ZrCuGa [P-6m2], neutral zirconium-site vacancy (site 1 of 2), 36-atom cell, from the pure elements; DFT-PBEsol; formation enthalpy: 3.76 eV
Ca2CoNi3As4 [P-4m2], neutral Ni interstitial, 30-atom cell, from the pure elements; DFT-r2SCAN (remark: doubtful: it includes the strain energy of another functional's geometry); formation enthalpy: 1.76 eV
Mn2RuZnN [P4/mmm], neutral Ru vacancy, 40-atom cell, from the pure elements; SevenNet-l3i5 (machine-learned potential); formation enthalpy: -0.08 eV
Sc₂CoNiGa₁₀ [P4/mmm], neutral gallium-site vacancy (next to 7 Ga, 2 Ni and 2 Sc), 28-atom cell, from the pure elements; DFT-r2SCAN; formation enthalpy: 0.92 eV
ordered Sb₂S₀.₅Te₂.₅, neutral sulfur on the antimony site (site 3 of 4) in a sheet, 20-atom cell, from the pure elements; BLYP (remark: doubtful: it includes the strain energy of another functional's geometry); formation enthalpy: 1.14 eV
ScAu2Al [Fm-3m], neutral Al-on-Sc antisite, 32-atom cell, from the pure elements; r²SCAN+D3(BJ); formation enthalpy: 2.06 eV
W₂TiMoS₈ [Pmm2], neutral hydrogen interstitial, 24-atom cell, from the pure elements; rev-vdW-DF2 (remark: doubtful: it includes the strain energy of another functional's geometry); formation enthalpy: -0.08 eV
MoVS₃Se [Pmm2], neutral vanadium-site vacancy (next to 2 S and 4 Se), 24-atom cell, from the pure elements; MACE-MPA-0 (machine-learned potential) (remark: doubtful: it includes the strain energy of another functional's geometry); formation enthalpy: 4.09 eV
Ag₂In₂SO₃ [Pm], neutral silver-site vacancy (next to 2 O), 32-atom cell, from the pure elements; BEEF-vdW (remark: doubtful: it includes the strain energy of another functional's geometry); formation enthalpy: 0.26 eV
V2SnO6 [P-31m], neutral V vacancy, 27-atom cell, from the pure elements; DFT-r2SCAN; formation enthalpy: 4.90 eV
Zr4AuSnC2 [P-6m2], neutral Sn vacancy, 32-atom cell, from the pure elements; DFT-PBEsol; formation enthalpy: 2.92 eV
AgCu2SbSe4 [I-42m], neutral Sb-on-Se antisite, 32-atom cell, from the pure elements; DFT-HSE06 (remark: doubtful: it includes the strain energy of another functional's geometry); formation enthalpy: 1.38 eV
AuCuInSn₃ [P3m1], neutral gold-site vacancy (next to 1 Au, 1 In and 6 Sn), 36-atom cell, from the pure elements; SevenNet-l3i5 (machine-learned potential); formation enthalpy: 0.56 eV
Ti₃Pt₄Si₄ [C2/m], neutral platinum on the titanium site (13-fold site), 33-atom cell, from the pure elements; DFT-PBEsol; formation enthalpy: 1.60 eV
MnB2TiO6 [R-3], neutral Ti vacancy, 40-atom cell, from the pure elements; DFT-HSE06 (remark: doubtful: it includes the strain energy of another functional's geometry); formation enthalpy: 11.76 eV
MnCu₄ZnAl₂ [P4/mmm], neutral zinc on the copper site, 32-atom cell, from the pure elements; DFT-r2SCAN (remark: doubtful: it includes the strain energy of another functional's geometry); formation enthalpy: 0.37 eV
Sc₆PtBi₂ [P31m], neutral native bismuth interstitial, 27-atom cell, from the pure elements; PET-OMAD-S (machine-learned potential); formation enthalpy: 1.33 eV
YbBi₂O₄I [P4/mmm], neutral bismuth-site vacancy, 32-atom cell, from the pure elements; DFT-PBEsol; formation enthalpy: 5.60 eV
ordered BaGa₁.₅Al₀.₅ [Fmmm], neutral native barium interstitial, 24-atom cell, from the pure elements; PET-OMat-S (machine-learned potential); formation enthalpy: 1.85 eV
In₂GaN₃ [C222₁], neutral gallium-site vacancy, 24-atom cell, from the pure elements; DFT-r2SCAN; formation enthalpy: 7.50 eV
Au₂Zn₂Al [P2/c], neutral aluminum on the zinc site (12-fold site), 30-atom cell, from the pure elements; DFT-HSE06 (remark: doubtful: it includes the strain energy of another functional's geometry); formation enthalpy: -0.38 eV
In4Ga2AlAs7 [R3m], neutral In vacancy (site 3 of 4), 56-atom cell, from the pure elements; r²SCAN+D4 (remark: doubtful); formation enthalpy: 3.36 eV
In6GaP4As3 [Cm], neutral H interstitial, 28-atom cell, from the pure elements; r²SCAN+D3(BJ)-ATM (remark: doubtful: it includes the strain energy of another functional's geometry); formation enthalpy: 1.40 eV
Y8Ge5S [I-4], neutral Y vacancy (3-fold site), 28-atom cell, from the pure elements; mBEEF (remark: doubtful: it includes the strain energy of another functional's geometry); formation enthalpy: 1.46 eV